Calculated properties

Calculations on gaseous ZnI (name: zinc monoiodide) with binary-encounter-Bethe (BEB) theory on G0W0 levels//ωB97X-D3(BJ) (remark: this method missed its lab check) yield a peak total electron-impact ionization cross section of 9.26 Å². Calculations on gaseous BaCl (name: barium monochloride) with binary-encounter-Bethe (BEB) theory on Hartree-Fock orbitals with an ωB97M-V threshold (remark: this method missed its lab check; too low, as an outer core shell is left out) yield a peak total electron-impact ionization cross section of 10.1 Å². With binary-encounter-Bethe (BEB) theory on G0W0 levels//ωB97X-D3(BJ), we obtain for gaseous Co(CO)(NO)(py) (name: carbonyl(nitrosyl)(pyridine)cobalt) (remark: not checked against measurements; spin-contaminated) a peak total electron-impact ionization cross section of 23.8 Å² and an electron energy at the peak of the ionization cross section of 88 eV. Calculations on gaseous SeH(NMe2) (name: (dimethylamido)hydridoselenium) with binary-encounter-Bethe (BEB) theory on G0W0 levels//ωB97X-D3(BJ) (remark: this method missed its lab check) yield a peak total electron-impact ionization cross section of 13.3 Å². Calculations on gaseous CuCl(NMe3) (name: chloro(trimethylamine)copper) with binary-encounter-Bethe (BEB) theory on G0W0 levels//ωB97X-D3(BJ) (remark: not checked against measurements) yield a peak total electron-impact ionization cross section of 17.9 Å² and an electron energy at the peak of the ionization cross section of 88 eV. With binary-encounter-Bethe (BEB) theory on G0W0 levels//ωB97X-D3(BJ), we obtain for gaseous IrCl(PF3)2 (name: chlorobis(trifluorophosphine)iridium) (remark: not checked against measurements) a peak total electron-impact ionization cross section of 20.9 Å² and an electron energy at the peak of the ionization cross section of 92 eV. With binary-encounter-Bethe (BEB) theory on Hartree-Fock orbitals with an ωB97M-V threshold, we obtain for gaseous PCl2(OiPr) (name: dichloro(isopropoxy)phosphine) (remark: this method missed its lab check) a peak total electron-impact ionization cross section of 17.7 Å². Calculations on gaseous BF3(SMe2) (name: (dimethyl sulfide)trifluoroboron) with binary-encounter-Bethe (BEB) theory on G0W0 levels//ωB97X-D3(BJ) (remark: this method missed its lab check) yield a peak total electron-impact ionization cross section of 14.1 Å². Calculations on gaseous TaO(NH2)3 (name: triamidooxotantalum) with binary-encounter-Bethe (BEB) theory on G0W0 levels//ωB97X-D3(BJ) (remark: not checked against measurements) yield a peak total electron-impact ionization cross section of 15.1 Å² and an electron energy at the peak of the ionization cross section of 78 eV. With binary-encounter-Bethe (BEB) theory on Hartree-Fock orbitals with an ωB97M-V threshold, we obtain for gaseous SnMe3Et (name: ethyltrimethyltin) (remark: this method missed its lab check) a peak total electron-impact ionization cross section of 18.6 Å². Calculations on gaseous Fe(iPr-amd)2 (name: bis(N,N'-diisopropylacetamidinato)iron) with binary-encounter-Bethe (BEB) theory on G0W0 levels//ωB97X-D3(BJ) (remark: not checked against measurements) yield a peak total electron-impact ionization cross section of 60.0 Å² and an electron energy at the peak of the ionization cross section of 76 eV. With binary-encounter-Bethe (BEB) theory on G0W0 levels//ωB97X-D3(BJ), we obtain for gaseous MoO2(Me-amd)2 (name: bis(N,N'-dimethylacetamidinato)dioxomolybdenum) (remark: not checked against measurements) a peak total electron-impact ionization cross section of 40.0 Å² and an electron energy at the peak of the ionization cross section of 77 eV. Calculations on gaseous Te(SMe)2 (name: bis(methanethiolato)tellurium) with binary-encounter-Bethe (BEB) theory on Hartree-Fock orbitals with an ωB97M-V threshold (remark: this method missed its lab check) yield a peak total electron-impact ionization cross section of 18.3 Å². With binary-encounter-Bethe (BEB) theory on G0W0 levels//ωB97X-D3(BJ), we obtain for gaseous TaCl4(StBu) (name: (tert-butanethiolato)tetrachlorotantalum) (remark: not checked against measurements) a peak total electron-impact ionization cross section of 33.7 Å² and an electron energy at the peak of the ionization cross section of 68 eV. With binary-encounter-Bethe (BEB) theory on G0W0 levels//ωB97X-D3(BJ), we obtain for gaseous CH2FCl (name: chlorofluoromethane) (remark: this method missed its lab check) a peak total electron-impact ionization cross section of 6.91 Å². Calculations on gaseous SO2Cl2 (name: sulfuryl chloride) with binary-encounter-Bethe (BEB) theory on Hartree-Fock orbitals with an ωB97M-V threshold (remark: this method missed its lab check) yield a peak total electron-impact ionization cross section of 10.0 Å².